Computed values

* TlScK2I6 (space group R3, no. 146): r²SCAN (remark: without LO-TO splitting) maximum zone-center phonon frequency (no LO-TO splitting) 188 cm-1
* AgNi7 (space group Fm-3m, no. 225): GGA-PBEsol (remark: without LO-TO splitting) maximum zone-center phonon frequency (no LO-TO splitting) 324 cm-1
* In3ZnAsTe4 (space group P1, no. 1): GGA-PBEsol (remark: without LO-TO splitting) maximum zone-center phonon frequency (no LO-TO splitting) 221 cm-1
* YSc2GaO (space group P4/mmm): SevenNet-l3i5 (machine-learned potential) (remark: without LO-TO splitting) maximum zone-center phonon frequency (no LO-TO splitting) 324 cm-1
* BaCsF3 (space group R3c, no. 161), using the FrBaF3 cell parameters: GGA-PBEsol (remark: without LO-TO splitting) maximum zone-center phonon frequency (no LO-TO splitting) 364 cm-1
* Ir3Mg (space group Imm2, no. 44), at 12 GPa: GGA-PBEsol (remark: without LO-TO splitting) maximum zone-center phonon frequency (no LO-TO splitting) 373 cm-1
* alpha-bismuth, biaxially strained by +1.6% in the (11-20) plane, cell otherwise fixed: HSE12 (remark: without LO-TO splitting) maximum zone-center phonon frequency (no LO-TO splitting) 121 cm-1; vs experiment: unstrained Bi (rhombohedral, R-3m): highest zone-centre phonon 90 cm⁻¹ (single crystal, 300 K, Raman scattering)
* RbLiBr2 (space group Immm), at 1.5 GPa: GGA-PBEsol (remark: without LO-TO splitting) maximum zone-center phonon frequency (no LO-TO splitting) 401 cm-1
* Bi2SrBa2 (space group P-3m1, no. 164): r²SCAN (remark: without LO-TO splitting) maximum zone-center phonon frequency (no LO-TO splitting) 102 cm-1
* Mg2ScAu (space group P4mm): GGA-PBEsol (remark: without LO-TO splitting) maximum zone-center phonon frequency (no LO-TO splitting) 252 cm-1
* BaRuAs (space group P4/nmm), +2% biaxial strain in the (001) plane, other dimensions held: PET-OMat-S (machine-learned potential) (remark: without LO-TO splitting) maximum zone-center phonon frequency (no LO-TO splitting) 239 cm-1
* Rb2AuH5 (space group I4mm), +3.6% biaxial strain in the (001) plane: PBEsol+D3(BJ) (remark: without LO-TO splitting) maximum zone-center phonon frequency (no LO-TO splitting) 2026 cm-1